Simulation summary

(310)-oriented Hf4NbN5 surface (I4/m) | DFT (PBEsol) | electron work function: 2.48 eV
(105)-oriented PrRh2Ge2 surface (I4/mmm) | DFT (r2SCAN) | electron work function: 3.81 eV
(100)-oriented Th2CI3 surface (C2/m) | r²SCAN+D4 | electron work function: 3.77 eV
(101)-oriented La3Zn2Ga9 surface (Immm) | DFT (r2SCAN) | electron work function: 3.59 eV
(0001)-oriented D019 Co3Pt surface | DFT (r2SCAN) | electron work function: 4.91 eV
(110)-oriented Pt3Ge2 surface (Cmcm) | DFT (PBEsol) | electron work function: 4.77 eV
LaCoAsH (P4/nmm), (100) surface | DFT (r2SCAN) | electron work function: 3.20 eV
La3Zn11 (Immm), (012) surface | r²SCAN+rVV10 | electron work function: 3.62 eV
Ni3SiB (C2/m), (201) surface, no spin | DFT (r2SCAN) | electron work function: 5.00 eV
(130)-oriented Y3GaO surface (Cmcm) | DFT (r2SCAN) | electron work function: 3.24 eV
(01-12)-oriented Zr5Al2C3 surface (R-3m) | DFT (r2SCAN) | electron work function: 3.36 eV
(211)-oriented W5Mo4 surface (I4/mmm) | DFT (r2SCAN) | electron work function: 4.32 eV
(210)-oriented NaPd3S4 surface (Pm-3n) | DFT (r2SCAN) | electron work function: 4.57 eV
(211)-oriented V6SiSb surface (Pm-3) | DFT (r2SCAN) | electron work function: 4.00 eV
Zr2Ge (I4/mcm), (001) surface | DFT (LDA) | electron work function: 4.47 eV
Ba3LaIn4 (P4/mmm), (104) surface | DFT (r2SCAN) | electron work function: 2.93 eV